AuSn [Pnma] by PET-OMat-S (machine-learned potential) => formation energy -0.2 eV/atom [experiment: AuSn (hexagonal, P63/mmc): formation enthalpy -30.5 kJ/mol (298 K)]
KRbSnI6 [Pc] by rSCAN (remark: doubtful: it includes the strain energy of another functional's geometry) => formation energy -1.1 eV/atom
Rb2K2Mg4BiSb3 [I4mm] by r2SCAN meta-GGA => formation energy -0.7 eV/atom
Ti3NbSi2 [Fmm2] by r2SCAN meta-GGA => formation energy -0.7 eV/atom